compound; symmetry; system; functional; result
α-PbO2-type SnO2; Pbcn; -; DFT (r2SCAN); maximum first-shell bond length around tin 2.111 Å
Cu2SnGeO6; Pmm2; -1% biaxial strain parallel to (001); r2SCAN+D3(BJ); "maximum first-shell bond length around tin 1.982 Å; relative change in the (001) interplanar spacing 0.762 %"
ZnSnGePAs; P1; +2% biaxial strain in the (001) plane; DFT (r2SCAN); "maximum first-shell bond length around tin 2.708 Å; relative change in the (001) interplanar spacing -0.980 %"
NiAuSn8; C222; -; DFT (r2SCAN); maximum first-shell bond length around tin 3.256 Å
V2MoSn; Ama2; -; DFT (r2SCAN); maximum first-shell bond length around tin 2.844 Å
Pb3SnS4; Pmm2; -1.2% strain applied along the [010] axis; rev-vdW-DF2; "maximum first-shell bond length around tin 3.235 Å; average strain perpendicular to the loading direction 0.354 %"
Pb2CSn; Ama2; -; DFT (r2SCAN); maximum first-shell bond length around tin 2.142 Å
Ni3Sn4; C2/m; -3.6% strain applied along the [100] axis; DFT (r2SCAN); "maximum first-shell bond length around tin 2.903 Å; average strain perpendicular to the loading direction 1.030 %"
Sr4Ag3Sn; Pmm2; +2% biaxial strain parallel to (001); DFT (r2SCAN); "maximum first-shell bond length around tin 2.956 Å; relative change in the (001) interplanar spacing -1.761 %"
Rh10SnGe5; Pm; -1.5% biaxial strain parallel to (001); DFT (r2SCAN); "maximum first-shell bond length around tin 3.144 Å; relative change in the (001) interplanar spacing 2.042 %"
SnGe; C2/m; +1.6% biaxial strain in the (001) plane; DFT (r2SCAN); "maximum first-shell bond length around tin 2.843 Å; relative change in the (001) interplanar spacing -1.046 %"
SnBr2; Pnma; +1.5% strain applied along the [001] axis; r2SCAN+rVV10; "maximum first-shell bond length around tin 3.716 Å; average strain perpendicular to the loading direction -0.529 %"
Cu2HgSnS2Se2; P1; at 1 gigapascals; DFT (r2SCAN); "maximum first-shell bond length around tin 2.579 Å; relative volume change -1.500 %"
PdSn4; Ccce; +1% biaxial strain in the (001) plane; DFT (r2SCAN); "maximum first-shell bond length around tin 2.815 Å; relative change in the (001) interplanar spacing -1.562 %"
Sn3Pb3S2Te4; Pm; +1% strain applied along the [100] axis; hybrid DFT (HSE06); maximum first-shell bond length around tin 3.554 Å
PbSnO3; C2/m; -0.75% biaxial strain in the (001) plane; r2SCAN+rVV10; "maximum first-shell bond length around tin 2.161 Å; relative change in the (001) interplanar spacing 0.563 %"